First-principles data

ωB97M-V/SMD//B3LYP-D4 predicts that the first transition state in the aqueous cleavage of the Si-Si bond of Si(OH)3-SiH2CH3 (a cluster model of carbon-doped silicon) by water (3 further explicit waters, in pure water, associative path; at this point: Si-O forms and 3 H transfers) has a WBI of the Si–Si bond to the leaving group of 0.80, an intrinsic atomic orbital partial charge on the central silicon atom of 1.55 e, a leaving Si atom charge (IAO) of 0.42 e and a forming-bond Si–O Wiberg index of 0.53.
ωB97M-V/SMD//B3LYP-D4 gives the first transition state for oxidising the Si-Si bond of the cluster Si(SiH3)F2-SiH3 (modelling silicon) with H2O2 in water (4 further explicit waters, etchant at 1 mol/L, multistep oxidation; at this point: Si-O forms and H transfer) a WBI of the Si–Si bond to the leaving group of 0.91, an intrinsic atomic orbital partial charge on the central silicon atom of 1.16 e, a leaving Si atom charge (IAO) of 0.31 e and a forming-bond Si–O Wiberg index of 0.37.
ωB97M-V/SMD//B3LYP-D4 predicts that the second intermediate of Si-Si bond cleavage by HF2⁻ in water, computed on the Si(SiH3)(OH)2-SiH3 cluster model of silicon (4 further explicit waters, etchant at 1 mol/L, associative path; at this point: adduct) has a WBI of the Si–Si bond to the leaving group of 0.91, an intrinsic atomic orbital partial charge on the central silicon atom of 1.13 e, a leaving Si atom charge (IAO) of 0.30 e and a Wiberg bond order of the new Si–F bond of 0.35.
ωB97M-V/SMD//B3LYP-D4 gives the second transition state in the aqueous oxidation of the Si-Si bond of Si(OH)-Si at a corner of a ten-atom cage cut from silicon and capped with H, as on a (111) face (a cluster model of silicon) by H2O2 with F⁻ (3 further explicit waters, etchant at 1 mol/L, its parts already together, multistep oxidation; at this point: Si-O forms, Si-Si breaks, O-O breaks and H transfer) a WBI of the Si–Si bond to the leaving group of 0.62, an intrinsic atomic orbital partial charge on the central silicon atom of 0.80 e and a leaving Si atom charge (IAO) of 0.12 e.
ωB97M-V/SMD//B3LYP-D4 predicts that the second intermediate in the aqueous cleavage of the Si-Si bond of SiH(SiH3)2-SiH3 (a cluster model of silicon) by HF2⁻ (1 further explicit water, etchant at 1 mol/L, associative path; at this point: with the bond broken and a new group on the center) has a WBI of the Si–Si bond to the leaving group of 0.05, an intrinsic atomic orbital partial charge on the central silicon atom of 0.67 e, a leaving Si atom charge (IAO) of 0.00 e and a Wiberg bond order of the new Si–F bond of 0.54.
ωB97M-V/SMD//B3LYP-D4 predicts that the second transition state in the aqueous cleavage of the Si-Si bond of SiH2(NH2)-SiH3 (a cluster model of silicon-rich nitride) by HF2⁻ (3 further explicit waters, etchant at 1 mol/L, associative path; at this point: Si-F forms) has a WBI of the Si–Si bond to the leaving group of 0.89, an intrinsic atomic orbital partial charge on the central silicon atom of 0.94 e, a leaving Si atom charge (IAO) of 0.29 e and a forming-bond Si–F Wiberg index of 0.18.
ωB97M-V/SMD//B3LYP-D4 predicts that the third transition state in the aqueous cleavage of the Si-Si bond of SiH2-Si on an edge of a ten-atom cage cut from silicon and capped with H, as on a (100) face (a cluster model of silicon) by HF (3 further explicit waters, etchant at 1 mol/L, associative path; at this point: H transfer) has a WBI of the Si–Si bond to the leaving group of 0.05, an intrinsic atomic orbital partial charge on the central silicon atom of 0.90 e and a leaving Si atom charge (IAO) of -0.21 e.
ωB97M-V/SMD//B3LYP-D4 predicts that the second transition state of Si-Si bond rupture in SiF3-SiH2SiH3, modelling silicon, by OH⁻(aq) (3 further explicit waters, etchant at 1 mol/L, associative path; at this point: 2 H transfers) has a WBI of the Si–Si bond to the leaving group of 0.89, an intrinsic atomic orbital partial charge on the central silicon atom of 1.66 e and a leaving Si atom charge (IAO) of 0.10 e.
ωB97M-V/SMD//B3LYP-D4 predicts that the intermediate in the aqueous cleavage of the Si-Si bond of SiH(SiH3)2-SiH3 (a cluster model of silicon) by HF2⁻ (4 further explicit waters, etchant at 1 mol/L, associative path; at this point: adduct) has a WBI of the Si–Si bond to the leaving group of 0.97, an intrinsic atomic orbital partial charge on the central silicon atom of 0.33 e, a leaving Si atom charge (IAO) of 0.35 e and a Wiberg bond order of the new Si–F bond of 0.24.
ωB97M-V/SMD//B3LYP-D4 gives the transition state in the aqueous oxidation of the Si-Si bond of SiH3-SiH3 (a cluster model of silicon) by Br2 (3 further explicit waters, etchant at 1 mol/L, one-step oxidation; at this point: Si-O forms, Si-Br forms, Si-Si breaks and Br-Br breaks) a WBI of the Si–Si bond to the leaving group of 0.81, an intrinsic atomic orbital partial charge on the central silicon atom of 0.59 e, a leaving Si atom charge (IAO) of 0.36 e and a forming-bond Si–O Wiberg index of 0.24.
ωB97M-V/SMD//B3LYP-D4 predicts that the first transition state in the aqueous cleavage of the Si-Si bond of SiF3-SiH3 (a cluster model of silicon) by water (helped by NH3) (3 further explicit waters, etchant at 1 mol/L, associative path; at this point: Si-O forms and 2 H transfers) has a WBI of the Si–Si bond to the leaving group of 0.93, an intrinsic atomic orbital partial charge on the central silicon atom of 1.65 e, a leaving Si atom charge (IAO) of 0.34 e and a forming-bond Si–O Wiberg index of 0.22.
ωB97M-V/SMD//B3LYP-D4 predicts that the first transition state in the aqueous oxidation of the Si-Si bond of Si(OH)3-Si(SiH3)3 (a cluster model of silicon) by peracetic acid (3 further explicit waters, etchant at 1 mol/L, multistep oxidation; at this point: Si-O forms and H transfer) has a WBI of the Si–Si bond to the leaving group of 0.84, an intrinsic atomic orbital partial charge on the central silicon atom of 1.57 e, a leaving Si atom charge (IAO) of -0.28 e and a forming-bond Si–O Wiberg index of 0.22.
ωB97M-V/SMD//B3LYP-D4 gives the first transition state in the aqueous oxidation of the Si-Si bond of SiHF-Si on an edge of a ten-atom cage cut from silicon and capped with H, as on a (100) face (a cluster model of silicon) by ClO⁻ (3 further explicit waters, etchant at 1 mol/L, multistep oxidation; at this point: Si-O forms) a WBI of the Si–Si bond to the leaving group of 0.96, an intrinsic atomic orbital partial charge on the central silicon atom of 0.76 e, a leaving Si atom charge (IAO) of 0.01 e and a forming-bond Si–O Wiberg index of 0.10.
ωB97M-V/SMD//B3LYP-D4 predicts that the second transition state in the aqueous oxidation of the Si-Si bond of Si(AsH2)(SiH3)(OH)-SiH3 (a cluster model of silicon with arsenic) by H2O2 (3 further explicit waters, etchant at 1 mol/L, multistep oxidation; at this point: H transfer) has a WBI of the Si–Si bond to the leaving group of 0.91, an intrinsic atomic orbital partial charge on the central silicon atom of 0.79 e and a leaving Si atom charge (IAO) of 0.34 e.
ωB97M-V/SMD//B3LYP-D4 predicts that the first intermediate in the aqueous cleavage of the Si-Si bond of SiH-Si at a corner of a ten-atom cage cut from silicon and capped with H, as on a (111) face (a cluster model of silicon) by water (helped by H3PO4) (3 further explicit waters, etchant at 1 mol/L, associative path; at this point: adduct) has a WBI of the Si–Si bond to the leaving group of 0.39, an intrinsic atomic orbital partial charge on the central silicon atom of 0.58 e, a leaving Si atom charge (IAO) of -0.19 e and a Wiberg bond order of the new Si–O bond of 0.62.
ωB97M-V/SMD//B3LYP-D4 gives the second transition state in the aqueous cleavage of the Si-Si bond of SiH2(OH)-SiH3 (a cluster model of silicon) by OH⁻ with N(CH3)4⁺ (3 further explicit waters, etchant at 1 mol/L, its parts already together, associative path; at this point: Si-Si breaks) a WBI of the Si–Si bond to the leaving group of 0.33, an intrinsic atomic orbital partial charge on the central silicon atom of 1.26 e and a leaving Si atom charge (IAO) of -0.22 e.